## YPdAl2 [Cmcm]
DFT-r2SCAN results
theoretical density: 5.44 g/cm^3
energy above the lowest-energy combination of other phases: -7 meV/atom
D(EF): 0.43 per eV per atom

## orthorhombic TiSnSb [Pnma]
DFT-PBEsol results
theoretical density: 7.54 g/cm^3
D(EF): 0.57 per eV per atom

## cubic NaAg2 [Fd-3m]
DFT-r2SCAN results
theoretical density: 6.39 g/cm^3
energy above the lowest-energy combination of other phases: -44 meV/atom
cohesive energy: 2.35 eV per atom
D(EF): 0.27 per eV per atom

## trigonal RuRh2Ge2 [P3m1]
DFT-r2SCAN results
theoretical density: 10.03 g/cm^3
energy above the lowest-energy combination of other phases: 96 meV/atom
cohesive energy: 5.34 eV per atom
D(EF): 0.44 per eV per atom

## orthorhombic La3Ru [Pnma]
DFT-r2SCAN results
theoretical density: 6.90 g/cm^3
energy above the lowest-energy combination of other phases: 25 meV/atom
cohesive energy: 4.77 eV per atom
D(EF): 1.04 per eV per atom

## tetragonal Sc2Sb [P4/nmm]
DFT-PBE results
theoretical density: 5.01 g/cm^3
energy above the lowest-energy combination of other phases: -20 meV/atom
cohesive energy: 4.43 eV per atom
D(EF): 0.76 per eV per atom

## orthorhombic Be2Al3As3I4 [C222_1]
r2SCAN+rVV10 results
theoretical density: 4.23 g/cm^3
energy above the lowest-energy combination of other phases: 32 meV/atom
cohesive energy: 3.43 eV per atom

## triclinic Rb2Li2SiO4 [P-1]
DFT-r2SCAN results
theoretical density: 3.19 g/cm^3
energy above the lowest-energy combination of other phases: 47 meV/atom
cohesive energy: 4.64 eV per atom

## tetragonal Ta4SiSb2 [I4/mcm]
DFT-r2SCAN results
theoretical density: 12.49 g/cm^3
energy above the lowest-energy combination of other phases: 31 meV/atom
cohesive energy: 6.29 eV per atom
D(EF): 0.59 per eV per atom

## rhombohedral Cs2Zn8O9 [R-3m]
r2SCAN+rVV10 results
theoretical density: 5.32 g/cm^3
cohesive energy: 3.65 eV per atom

## orthorhombic La2ZrSe5 [Pnma]
DFT-r2SCAN results
theoretical density: 6.28 g/cm^3
energy above the lowest-energy combination of other phases: -22 meV/atom
cohesive energy: 5.35 eV per atom

## La4Rh7Tl6 [Im-3m]
DFT-r2SCAN results
theoretical density: 11.22 g/cm^3
energy above the lowest-energy combination of other phases: 88 meV/atom
cohesive energy: 4.33 eV per atom
D(EF): 0.61 per eV per atom

## rhombohedral Li2Zn2(CO3)3 [R32]
DFT-r2SCAN results
theoretical density: 3.55 g/cm^3
energy above the lowest-energy combination of other phases: 26 meV/atom
cohesive energy: 5.12 eV per atom

## hexagonal AcIr3B2 [P6/mmm]
DFT-r2SCAN results
theoretical density: 15.88 g/cm^3
cohesive energy: 6.80 eV per atom
D(EF): 0.37 per eV per atom

## SrSnAs2 [R-3m]
r2SCAN+rVV10 results
theoretical density: 5.65 g/cm^3
energy above the lowest-energy combination of other phases: 172 meV/atom
cohesive energy: 3.48 eV per atom
D(EF): 0.19 per eV per atom

## triclinic Na3TaBr2F6 [P-1]
r2SCAN+rVV10 results
theoretical density: 3.80 g/cm^3
energy above the lowest-energy combination of other phases: 24 meV/atom
cohesive energy: 4.57 eV per atom

## orthorhombic Li2Ba3HfSi3 [Pmmn]
r2SCAN+rVV10 results
theoretical density: 4.59 g/cm^3
energy above the lowest-energy combination of other phases: 47 meV/atom
cohesive energy: 3.91 eV per atom
D(EF): 0.05 per eV per atom

## Ag3VTe4 [P-43m]
r2SCAN+rVV10 results
theoretical density: 5.83 g/cm^3
energy above the lowest-energy combination of other phases: 105 meV/atom
cohesive energy: 3.20 eV per atom

## orthorhombic InVO4
r2SCAN+rVV10 results
theoretical density: 4.77 g/cm^3
energy above the lowest-energy combination of other phases: -57 meV/atom
cohesive energy: 5.48 eV per atom
observed: InVO4 (phase not stated): density 4.61 g/cm³ (crystalline phase)

## hexagonal ThIr5 [P6/mmm]
r2SCAN+rVV10 results
theoretical density: 18.92 g/cm^3
energy above the lowest-energy combination of other phases: 40 meV/atom
cohesive energy: 7.82 eV per atom
D(EF): 0.99 per eV per atom

## trigonal Cs4Li3F7 [P321]
DFT (LDA) results
theoretical density: 3.83 g/cm^3

## EuCo2P2 [I4/mmm]
DFT-PBE results
theoretical density: 7.13 g/cm^3
energy above the lowest-energy combination of other phases: -87 meV/atom
cohesive energy: 4.72 eV per atom
D(EF): 0.91 per eV per atom

## hieratite (K2SiF6)
DFT-r2SCAN results
theoretical density: 2.82 g/cm^3
energy above the lowest-energy combination of other phases: -73 meV/atom
cohesive energy: 4.71 eV per atom
observed: density 2.665 g/cm³ (hieratite)

## SrCl2 [P4/nmm]
r2SCAN+rVV10 results
theoretical density: 3.34 g/cm^3
energy above the lowest-energy combination of other phases: 68 meV/atom
cohesive energy: 4.39 eV per atom
observed: SrCl2 (Fm-3m): cohesive energy 295.2 kcal/mol; SrCl2 (fluorite, Fm-3m): density 3.052 g/cm³ (300 K, X-ray density)

## orthorhombic TlScO2 [Pmmn]
r2SCAN+rVV10 results
theoretical density: 7.22 g/cm^3
energy above the lowest-energy combination of other phases: 39 meV/atom
cohesive energy: 5.73 eV per atom

## tetragonal LaPt2Si2 [P4/nmm]
DFT-r2SCAN results
theoretical density: 10.62 g/cm^3
energy above the lowest-energy combination of other phases: -83 meV/atom
cohesive energy: 6.11 eV per atom
D(EF): 0.49 per eV per atom

## hexagonal Ti3OsGa5H [P-6], spin polarisation off
DFT-r2SCAN results
theoretical density: 7.87 g/cm^3
cohesive energy: 4.21 eV per atom
D(EF): 0.635 per eV per atom

## molybdomenite (PbSeO3)
DFT-r2SCAN results
theoretical density: 6.95 g/cm^3
energy above the lowest-energy combination of other phases: -57 meV/atom
cohesive energy: 3.89 eV per atom
observed: density 7 g/cm³ (monoclinic, 298 K)

## tetragonal Sc2Rh3Si5 [P4/mnc]
DFT-r2SCAN results
theoretical density: 5.95 g/cm^3
energy above the lowest-energy combination of other phases: 35 meV/atom
cohesive energy: 5.67 eV per atom
D(EF): 0.21 per eV per atom

## double perovskite Sr2AlSbO6
DFT-r2SCAN results
theoretical density: 5.94 g/cm^3
energy above the lowest-energy combination of other phases: -28 meV/atom
cohesive energy: 5.46 eV per atom

## monoclinic Ba4RhPdAg2 [Pm]
DFT-r2SCAN results
theoretical density: 6.20 g/cm^3
cohesive energy: 3.25 eV per atom
D(EF): 0.444 per eV per atom

## tetragonal Hf4RuHg [P4/mmm]
r2SCAN+rVV10 results
theoretical density: 14.24 g/cm^3
energy above the lowest-energy combination of other phases: 14 meV/atom
cohesive energy: 6.07 eV per atom
D(EF): 0.49 per eV per atom